Computed values

r2SCAN+D3(BJ)-ATM gives C14H4S12 in P-1 (remark: doubtful: it includes the strain energy of another functional's geometry) an enthalpy of formation of 0.23 eV atom⁻¹.
PET-OMat-S (machine-learned potential) predicts that the rubidium plutonium chloride Rb2PuCl6 in P-3m1 has an enthalpy of formation of -2.10 eV atom⁻¹.
PET-OMat-S (machine-learned potential) gives the europium yttrium aluminum germanide Eu2YAl6Ge6 in P-31m an enthalpy of formation of -0.44 eV atom⁻¹.
MS2 gives AlSiSbN4 in R3 (remark: doubtful: it includes the strain energy of another functional's geometry) an enthalpy of formation of -0.22 eV atom⁻¹.
vdW-DF2 predicts that the calcium cadmium zinc selenide Ca2CdZnSe4 in I-42m has an enthalpy of formation of -1.27 eV atom⁻¹.
DFT-r2SCAN predicts that the Fe-Pt-Cu-Ni compound FePtCuNi2 in Pm (Pm atomic arrangement with 47% mixed pairs) (remark: doubtful: it includes the strain energy of another functional's geometry) has an enthalpy of formation of 0.02 eV atom⁻¹.
DFT-HSE06 predicts that the Sr-Pt-Sn compound SrPtSn in P213 (remark: doubtful: it includes the strain energy of another functional's geometry) has an enthalpy of formation of -0.90 eV atom⁻¹.
DFT (LDA) gives the Ca-Pd-Ag compound Ca5PdAg4 in P4/mmm an enthalpy of formation of -0.41 eV atom⁻¹.
DFT (LDA) predicts that CsCdIrCl6 in P312 (remark: doubtful: it includes the strain energy of another functional's geometry) has an enthalpy of formation of -1.24 eV atom⁻¹.
DFT (LDA) predicts that the calcium iron cobalt carbide CaFeCoC2 in I-4m2 has an enthalpy of formation of -0.27 eV atom⁻¹.
DFT-PBEsol predicts that the hafnium titanium nickel silicide HfTiNi2Si2 in R3m has an enthalpy of formation of -0.83 eV atom⁻¹.
DFT (LDA) predicts that the Be-Ti-Ir-Ga compound BeTiIrGa in F-43m (remark: doubtful: it includes the strain energy of another functional's geometry) has an enthalpy of formation of -0.51 eV atom⁻¹.
MACE-MPA-0+D3(BJ) (machine-learned potential) gives PtZr2S3Se3 in R3 an enthalpy of formation of -1.03 eV atom⁻¹.
r2SCAN+rVV10 gives Cr3Si-type SnMo3 an enthalpy of formation of 0.03 eV atom⁻¹.
SevenNet-0 (machine-learned potential) gives the Fe-Cu-Pt-Ni compound Fe3CuPtNi7 in Pmmm an enthalpy of formation of -0.05 eV atom⁻¹.
DFT-PBEsol gives the lanthanum silver oxide LaAgO in P4/nmm an enthalpy of formation of -2.01 eV atom⁻¹.